aqueous [Ni(C6H8N3O2)(H2O)3]⁺, octahedral, triplet, ligand bound by 1 amine N, 1 carboxyl O and 1 ring N, protonated at ring N; ligand, in any protonation state: L-histidinate by ωB97M-V/SMD//B3LYP-D4 with no outer waters -> HOMO energy -8.951 eV, LUMO energy (may be a diffuse state) 0.606 eV, continuum solvation energy -363.9 kJ/mol, dipole moment (about the center of mass) 15.88 D
aqueous-phase [Ni(C4H4O4)(H2O)5], octahedral, triplet, ligand bound by 1 carboxyl O; ligand, in any protonation state: succinate by ωB97M-V/SMD//B3LYP-D4 with no outer waters -> HOMO energy -9.822 eV, LUMO energy (may be a diffuse state) 0.594 eV, continuum solvation energy -239.2 kJ/mol, dipole moment 17.33 D
[Cu(N2H4)(H2O)5]²⁺ dissolved in water, octahedral, doublet, ligand bound by 1 amine N; ligand, in any protonation state: hydrazine by ωB97M-V/SMD//B3LYP-D4 with no outer waters -> HOMO energy -10.347 eV, LUMO energy (may be a diffuse state) -0.867 eV, continuum solvation energy -868.7 kJ/mol, dipole moment (about the center of mass) 2.60 D
aqueous F⁻, singlet by ωB97M-V/SMD//B3LYP-D4 with no outer waters -> HOMO energy -10.196 eV, LUMO energy (may be a diffuse state) 3.901 eV, continuum solvation energy -358.7 kJ/mol